We ran r²SCAN on the (010) surface of Si4Ti3Zr2 (space group P21/c) (6.8 Å film) and found that its mean nearest-neighbour (NN) spacing is 2.543 angstrom, its slab thickness between the outermost nuclei is 5.633 angstrom and its minimum interatomic distance is 2.417 angstrom.
When the (001) surface of C3Ti2V2 (space group C2/m) (9.9 Å film) is calculated with PBEsol, the mean nearest-neighbour (NN) spacing is 1.991 angstrom, the slab thickness between the outermost nuclei is 8.209 angstrom and the minimum interatomic distance is 1.897 angstrom.
When the (10-10) surface of ZrNiGe (space group P63mc) (14.1 Å film) is calculated with r²SCAN, the mean nearest-neighbour (NN) spacing is 2.486 angstrom, the slab thickness between the outermost nuclei is 12.96 angstrom and the minimum interatomic distance is 2.394 angstrom.
We ran r²SCAN on the (100) surface of Cu2GePd6 (space group C2/m) (8.0 Å film) and found that its mean nearest-neighbour (NN) spacing is 2.511 angstrom, its slab thickness between the outermost nuclei is 6.711 angstrom and its minimum interatomic distance is 2.446 angstrom.
When a (010) thin film of Al4AuBa2Pt (about 8 Å thick (on the ordered crystal's own axes), with Sn for the outermost Al) is calculated with PBEsol, the mean nearest-neighbour (NN) spacing is 2.754 angstrom, the out-of-plane distance between the outermost atoms is 6.911 angstrom and the nearest-neighbour separation between a substitutional atom and the host film is 2.706 angstrom.
We ran PBEsol on the (100) surface of Co2Ni8Pt (space group C2/m) (18.4 Å film) and found that its mean nearest-neighbour (NN) spacing is 2.407 angstrom, its slab thickness between the outermost nuclei is 17.54 angstrom and its minimum interatomic distance is 2.313 angstrom.
We ran HSE06 on the (010) surface of CuLaO3 (space group Ama2) (12.7 Å film) and found that its mean nearest-neighbour (NN) spacing is 1.938 angstrom, its slab thickness between the outermost nuclei is 10.54 angstrom and its minimum interatomic distance is 1.790 angstrom.
When a (100) film of La2Ru2Ga2C (about 13 Å thick (on the ordered crystal's own axes), with Si for the outermost Ga) is calculated with PBEsol, the mean nearest-neighbour (NN) spacing is 2.276 angstrom, the out-of-plane distance between the outermost atoms is 11.39 angstrom and the nearest-neighbour separation between a substitutional atom and the host film is 2.357 angstrom.
When the (010) surface of CN (space group Pnnm) (13.2 Å film) is calculated with r²SCAN, the mean nearest-neighbour (NN) spacing is 1.413 angstrom, the slab thickness between the outermost nuclei is 11.43 angstrom and the minimum interatomic distance is 1.377 angstrom.
We ran r²SCAN on the (110) surface of AlMg3Zn (space group C2/m) (8.3 Å film) and found that its mean nearest-neighbour (NN) spacing is 2.793 angstrom, its slab thickness between the outermost nuclei is 8.295 angstrom and its minimum interatomic distance is 2.694 angstrom.
We ran r²SCAN on the (100) surface of CoSiZr (space group Pnma) (6.4 Å film) and found that its mean nearest-neighbour (NN) spacing is 2.350 angstrom, its slab thickness between the outermost nuclei is 5.808 angstrom and its minimum interatomic distance is 2.201 angstrom.
When the (100) surface of Ga3Ti2 (space group P4/m) (9.3 Å film) is calculated with r²SCAN, the mean nearest-neighbour (NN) spacing is 2.662 angstrom, the slab thickness between the outermost nuclei is 8.460 angstrom and the minimum interatomic distance is 2.565 angstrom.
We ran r²SCAN on the (001) surface of LaIrAl2 (space group Cmcm) (3.7 Å film) and found that its mean nearest-neighbour (NN) spacing is 2.570 angstrom, its slab thickness between the outermost nuclei is 2.568 angstrom and its minimum interatomic distance is 2.511 angstrom.
We ran PBEsol on a (001) film of Ni4S (about 10 Å thick, with Mn for the outermost Ni) and found that its mean nearest-neighbour (NN) spacing is 2.161 angstrom, its out-of-plane distance between the outermost atoms is 9.110 angstrom and its nearest-neighbour separation between a substitutional atom and the host film is 2.184 angstrom.
When the (100) surface of Cd2MgS3 (space group Cmc21) (6.1 Å film) is calculated with HSE06, the mean nearest-neighbour (NN) spacing is 2.453 angstrom, the slab thickness between the outermost nuclei is 4.205 angstrom and the minimum interatomic distance is 2.446 angstrom.
When the (010) surface of RhRu5 (space group Cm) (8.1 Å film) is calculated with r²SCAN, the mean nearest-neighbour (NN) spacing is 2.560 angstrom, the slab thickness between the outermost nuclei is 6.596 angstrom and the minimum interatomic distance is 2.518 angstrom.
When the (10-10) surface of Y3PtIn5 (space group P-62m) (12.8 Å film) is calculated with r²SCAN, the mean nearest-neighbour (NN) spacing is 2.896 angstrom, the slab thickness between the outermost nuclei is 11.33 angstrom and the minimum interatomic distance is 2.798 angstrom.
When the (101) surface of Al5Co2Ni2Pt (space group P4/mmm) (5.5 Å film) is calculated with PBEsol, the mean nearest-neighbour (NN) spacing is 2.418 angstrom, the slab thickness between the outermost nuclei is 5.423 angstrom and the minimum interatomic distance is 2.348 angstrom.
When the (101) surface of Cu3ScY2 (space group P4/mmm) (6.4 Å film) is calculated with r²SCAN, the mean nearest-neighbour (NN) spacing is 2.718 angstrom, the slab thickness between the outermost nuclei is 5.495 angstrom and the minimum interatomic distance is 2.544 angstrom.
We ran HSE06 on the (100) surface of AgO4VZn (space group I-4) (5.1 Å film) and found that its mean nearest-neighbour (NN) spacing is 1.790 angstrom, its slab thickness between the outermost nuclei is 4.838 angstrom and its minimum interatomic distance is 1.629 angstrom.
When the (100) surface of AgS2Y (space group C2) (16.6 Å film) is calculated with r²SCAN, the mean nearest-neighbour (NN) spacing is 2.575 angstrom, the slab thickness between the outermost nuclei is 16.21 angstrom and the minimum interatomic distance is 2.420 angstrom.
We ran r²SCAN on the (100) surface of AgCaCuSi2 (space group I-4m2) (8.2 Å film) and found that its mean nearest-neighbour (NN) spacing is 2.513 angstrom, its slab thickness between the outermost nuclei is 6.495 angstrom and its minimum interatomic distance is 2.296 angstrom.
When the (100) surface of ordered Cd0.8Zn0.2S0.2Te0.8 (space group Imm2) (8.9 Å film) is calculated with PBEsol, the mean nearest-neighbour (NN) spacing is 2.639 angstrom and the minimum interatomic distance is 2.477 angstrom.
We ran r²SCAN on the (100) surface of AuSe4Y5 (space group I4/m) (18.1 Å film) and found that its mean nearest-neighbour (NN) spacing is 2.831 angstrom, its slab thickness between the outermost nuclei is 17.62 angstrom and its minimum interatomic distance is 2.728 angstrom.